Calculated properties

[r2SCAN+U+rVV10] Cu2BiO3 [#11]: volume = 13.8 Å3/atom
[DFT (r2SCAN)] Ti3Pd2AuBN2 [P-3m1]: volume = 11.9 Å3/atom
[DFT (r2SCAN)] Ca4Re7O28 [C2/c]: volume = 14.6 Å3/atom
[DFT (r2SCAN)] AlGa2Sc [#164]: volume = 16.8 Å3/atom
[DFT (r2SCAN)] TaScCN [#129]: volume = 11.2 Å3/atom
[DFT (r2SCAN)] AlTi3B4 [#194]: volume = 10.7 Å3/atom
[DFT (r2SCAN)] Cs3InO6 [#155]: volume = 22.8 Å3/atom
[DFT (r2SCAN)] Zr15N16 [#187]: volume = 12.4 Å3/atom
[r2SCAN+D4] Bi2Hf4P3 [#194]: volume = 22.1 Å3/atom
[DFT (r2SCAN)] V24Sc6C25 [#8]: volume = 10.3 Å3/atom
[DFT (r2SCAN)] Ta2PbO7 [#15]: volume = 12.7 Å3/atom
[DFT (r2SCAN)] LiNiVO4 [Imma]: volume = 9.7 Å3/atom